Calculated properties

indium gallium zinc oxide (space group R3m, No. 160), +1.5% biaxial strain in the (11-20) plane
functional: BLYP
electron effective mass: 0.16 mₑ
experiment: unstrained InGaZnO4 (amorphous): electron mass 0.34 m_e

C12H12Cl4N2Ni (space group P-1, No. 2), on the lattice of C12H12Cl4N2Pd
functional: r²SCAN+D3(BJ)
electron effective mass: 1.04 mₑ

Fr3KBr4 (space group Cmmm, No. 65), +3% uniaxial strain along [010], other dimensions held
functional: v2-sregTM
electron effective mass: 0.38 mₑ

BTe (space group Fmm2, No. 42), +2.25% shear strain between [010] and [100]
functional: DFT-LDA
electron effective mass: 0.36 mₑ

Al5GaP5As (space group Pmm2), +4.5% shear strain between [001] and [010]
functional: GGA-PBEsol
electron effective mass: 0.32 mₑ

Rb2VSeCl5 (space group I4mm, No. 107)
functional: GGA-PBEsol
remark: doubtful
electron effective mass: 2.35 mₑ

Lu2S3 (space group R-3m), +1% biaxial strain in the (0001) plane
functional: r²SCAN+rVV10
electron effective mass: 0.62 mₑ

C8H32N4O16P4 (space group I-4, No. 82), at 1 GPa
functional: TASK
electron effective mass: 1.19 mₑ